Calculated properties

According to a mean-field microkinetic model on rev-vdW-DF2 (worse than guessing on published processes), thermal ALD of ruthenium films on Ru(10-11) from [Ru(acac)3] with consecutive O2 and H2 exposures (doses: 10 Pa for 2 s then 100 Pa for 10 s then 100 Pa for 10 s, with 5 s purges, acac: acetylacetonate) (remark: this model missed its lab check; the precursor already loosens a ligand as it lands; the model has no sink for the precursor's carbon, so any that stays limits growth; saturation is unsure, as dense layers rebuild the surface; self-limited growth) has a net growth per cycle (GPC) of Ru at 200 °C of 1.1 atoms/nm², a net growth per cycle (GPC) of Ru at 300 °C of 1.5 atoms/nm² and a net growth per cycle (GPC) of Ru at 400 °C of 1.7 atoms/nm².